Simulation summary

BEEF-vdW predicts that Mg9La17Y (#107) has an electronic density of states near the Fermi level (within about 0.4 eV) of 1.335 states/eV per atom. r2SCAN gives Pd2Bi2TeSe (#4) an electronic density of states near the Fermi level (within about 0.4 eV) of 0.402 states/eV per atom and a mixing enthalpy with respect to P213 PdBiSe and P213 PdBiTe of 10.55 meV atom⁻¹. mBEEF predicts that a neutral Al vacancy (next to 8 Al and 2 Ru) in YRuAl11 (#2) (26-atom simulation cell) has an electronic density of states near the Fermi level (within about 0.4 eV) of 0.374 states/eV per atom. PBEsol predicts that a neutral Mo antisite on the Nb site (site 1 of 2) in TaNb3Mo4 (#47) (32-atom simulation cell) has an electronic density of states near the Fermi level (within about 0.4 eV) of 0.657 states/eV per atom. LDA gives Pd3Ag2Al (#12) an electronic density of states near the Fermi level (within about 0.4 eV) of 0.267 states/eV per atom. r²SCAN+D3(BJ) predicts that Hf2PtS2Te3Se (#8) has an electronic density of states near the Fermi level (within about 0.4 eV) of 0.296 states/eV per atom. r2SCAN predicts that MoWTi4Al6 (#8) has an electronic density of states near the Fermi level (within about 0.4 eV) of 0.675 states/eV per atom and a mixing enthalpy with respect to Amm2 WTi2Al3 and Amm2 MoTi2Al3 of -0.099 meV atom⁻¹. r2SCAN predicts that a neutral Ni antisite on the Cr site in L12 CrNi3 (#221) (32-atom simulation cell) has an electronic density of states near the Fermi level (within about 0.4 eV) of 1.245 states/eV per atom, a near-E_F spin polarization of 14.08 %, a cell spin magnetic moment of 25.82 μB and a max. atomic spin moment m_s of 2.614 μB. BEEF-vdW predicts that La3Pt4Zn4 (#12) has an electronic density of states near the Fermi level (within about 0.4 eV) of 0.527 states/eV per atom. PBEsol predicts that a Ti-on-Cr substitution (site 2 of 2) in Cu2Cr3TaS8 (#10) (1 out of 6) (remark: not the ground state) has an electronic density of states near the Fermi level (within about 0.4 eV) of 0.322 states/eV per atom, a near-E_F spin polarization of -11.64 %, a cell spin magnetic moment of 13.94 μB and a max. atomic spin moment m_s of 2.534 μB. HISS gives a La-on-Sr substitution in SrFeB (#129) (1 out of 8) (remark: doubtful: the cell isn't fully relaxed) an electronic density of states near the Fermi level (within about 0.4 eV) of 0.383 states/eV per atom, a near-E_F spin polarization of 12.01 %, a cell spin magnetic moment of 12.58 μB and a max. atomic spin moment m_s of 1.824 μB. HSE06 predicts that Cu substituting for Ga in LaAu5Ga2Sn (P4/mmm) (1 in 8) has an electronic density of states near the Fermi level (within about 0.4 eV) of 0.345 states/eV per atom.